DFT results

| crystal | system | method | remark | ECN(Co) | average bond length of Co [Å] | ECN(Hf) | average bond length of Hf [Å] | ECN(Zr) | average bond length of Zr [Å] |
|---|---|---|---|---|---|---|---|---|---|
| Co-doped, O-deficient tetragonal Hf0.5Zr0.5O2 (P42/nmc) with Co on 9.38% of cation sites and compensating vacancies on 4.69% of O sites | fully relaxed, single Zr15Hf14Co3O61 SQS | r2SCAN+rVV10 | the tetragonal cell is distorted, and is tetragonal only on average | 4.9 | 2.076 | 6.7 | 2.130 | 6.7 | 2.150 |